Simulation summary

Compound, Symmetry, System, Theory, Result
ordered KBr0.5I0.5, P4/mmm, applied [100]–[001] shear of +2.25%, DFT-LDA, energy relative to the unstrained cell 0.341 meV/atom; shear stress 0.152 GPa
ordered AlAs0.75Sb0.25, R3m, "+2% biaxial strain in (0001), no Poisson relaxation", DFT (PBE), "energy relative to the unstrained cell 8.922 meV/atom; mean in-plane stress, positive in tension 2.758 GPa"
Sr2ScNbO6, I4/m, +1.5% strain applied along the [100] axis, DFT (PBEsol), "energy relative to the unstrained cell 1.761 meV/atom; uniaxial stress, positive in tension 3.114 GPa"
NaFeN, P63mc, -1% biaxial strain in the (10-10) plane, PET-OMat-S+D3(BJ) (machine-learned potential), "energy relative to the unstrained cell 0.804 meV/atom; mean in-plane stress, positive in tension -1.169 GPa"
KCd4P3, R-3m, +3% isotropic strain within the (0001) plane, PBEsol+D3(BJ), "energy relative to the unstrained cell 14.28 meV/atom; mean in-plane stress, positive in tension 3.188 GPa"
Fe2Co7Ni, P3m1, +1.5% isotropic strain within the (0001) plane, MEAM (force field), "energy relative to the unstrained cell 5.252 meV/atom; mean in-plane stress, positive in tension 4.872 GPa"
graphite (C), P63/mmc, -1% biaxial strain in the (0001) plane, rev-vdW-DF2, "energy relative to the unstrained cell 7.127 meV/atom; mean in-plane stress, positive in tension -13.12 GPa"
Sb2WO6, Aea2, -1% isotropic strain within the (010) plane, DFT (PBEsol), "energy relative to the unstrained cell 1.109 meV/atom; mean in-plane stress, positive in tension -1.254 GPa"
TaW3Ag, Cm, +2% strain applied along the [001] axis, EAM (force field), "energy relative to the unstrained cell 6.031 meV/atom; uniaxial stress, positive in tension 5.582 GPa"
ordered Mg0.2Zn0.8O, Imm2, +1.2% strain applied along the [010] axis, r2SCAN meta-GGA, "energy relative to the unstrained cell 0.544 meV/atom; uniaxial stress, positive in tension 1.258 GPa"
K2SeBr6, Fm-3m, +1% uniaxial strain along [110], MACE-MPA-0+D3(BJ) (machine-learned potential), "energy relative to the unstrained cell 0.183 meV/atom; uniaxial stress, positive in tension 0.177 GPa"
HfTi3Si8, Amm2, +6.75% shear strain between [100] and [010], PET-OMAD-S (machine-learned potential), energy relative to the unstrained cell 25.63 meV/atom; shear stress 8.501 GPa
Ba2SnTiO6, Amm2, +1.5% strain applied along the [001] axis, r2SCAN meta-GGA, "energy relative to the unstrained cell 1.885 meV/atom; uniaxial stress, positive in tension 2.927 GPa"
Hf5CN4, R-3m, -1.6% isotropic strain within the (0001) plane, PET-MAD-S 1.6 (machine-learned potential), "energy relative to the unstrained cell 7.562 meV/atom; mean in-plane stress, positive in tension -6.535 GPa"
cadmium metastannate, C2/m, -1.2% isotropic strain within the (001) plane, MACE-MPA-0 (machine-learned potential), "energy relative to the unstrained cell 1.774 meV/atom; mean in-plane stress, positive in tension -1.576 GPa"
CsLaNF, R3m, "under uniaxial strain of +3% in the [11-20] direction, other dimensions fixed", CHGNet 0.3.0 (machine-learned potential), "energy relative to the unstrained cell 4.857 meV/atom; uniaxial stress, positive in tension 1.925 GPa"
pyrite-type CdS2, -, +1% strain applied along the [111] axis, PET-OMat-S (machine-learned potential), "energy relative to the unstrained cell 0.439 meV/atom; uniaxial stress, positive in tension 0.655 GPa"
4H-zinc(II) sulfide, -, +0.8% isotropic strain within the (0001) plane, PET-MAD-S 1.6 (machine-learned potential), "energy relative to the unstrained cell 1.182 meV/atom; mean in-plane stress, positive in tension 1.198 GPa"
cubic aluminium nitride, F-43m, "+1.6% biaxial strain in (110), no Poisson relaxation", MEAM (force field), "energy relative to the unstrained cell 8.479 meV/atom; mean in-plane stress, positive in tension 7.867 GPa"
SnSi3CGe3, Cm, -1.5% isotropic strain within the (001) plane, GFN1-xTB (tight binding), "energy relative to the unstrained cell 3.622 meV/atom; mean in-plane stress, positive in tension -1.951 GPa"
CsCl-type AlRu, -, -1% strain applied along the [111] axis, SevenNet-l3i5 (machine-learned potential), "energy relative to the unstrained cell 0.639 meV/atom; uniaxial stress, positive in tension -1.552 GPa"
ordered Ga0.75Al0.25P0.75Sb0.25, P3m1, -3% isotropic strain within the (10-10) plane, DFT (PBEsol), "energy relative to the unstrained cell 19.58 meV/atom; mean in-plane stress, positive in tension -4.755 GPa"
NiZn5O6, P3m1, -2% isotropic strain within the (0001) plane, CHGNet 0.3.0 (machine-learned potential), "energy relative to the unstrained cell 5.031 meV/atom; mean in-plane stress, positive in tension -3.253 GPa"
Ge2N2O, Cmc21, +2% biaxial strain in the (001) plane, DFT (PBE), "energy relative to the unstrained cell 6.316 meV/atom; mean in-plane stress, positive in tension 3.919 GPa"
In5Ga3Te8, C2, +2.25% shear strain between [100] and [010], r2SCAN meta-GGA, energy relative to the unstrained cell 0.763 meV/atom; shear stress 0.344 GPa
rhombohedral bismuth triselenide, R-3m, +3% isotropic strain within the (0001) plane, DFT-LDA, "energy relative to the unstrained cell 13.41 meV/atom; mean in-plane stress, positive in tension 2.549 GPa"
strontium hafnium oxide, Imma, "+3% biaxial strain in (001), no Poisson relaxation", DFT (PBE), "energy relative to the unstrained cell 25.23 meV/atom; mean in-plane stress, positive in tension 9.233 GPa"
Pb3CdSe4, C2/m, +3% biaxial strain in the (100) plane, GFN1-xTB (tight binding), "energy relative to the unstrained cell 10.51 meV/atom; mean in-plane stress, positive in tension 2.170 GPa"
Cu2InGaO4, P-3m1, +2.4% biaxial strain in the (0001) plane, PBE+D4, "energy relative to the unstrained cell 8.572 meV/atom; mean in-plane stress, positive in tension 4.671 GPa"
tantalum(V) oxide, Pmm2, +2% isotropic strain within the (100) plane, PET-OMAD-S+D3(BJ) (machine-learned potential), "energy relative to the unstrained cell 15.26 meV/atom; mean in-plane stress, positive in tension 9.423 GPa"
CaF2-type nickel disilicide, -, +2.4% strain applied along the [001] axis, PET-OMat-S (machine-learned potential), "energy relative to the unstrained cell 1.835 meV/atom; uniaxial stress, positive in tension 1.828 GPa"
ordered Sn0.5Si0.5C, P-4m2, -0.5% isotropic strain within the (100) plane, PET-OMat-S (machine-learned potential), "energy relative to the unstrained cell 0.797 meV/atom; mean in-plane stress, positive in tension -1.935 GPa"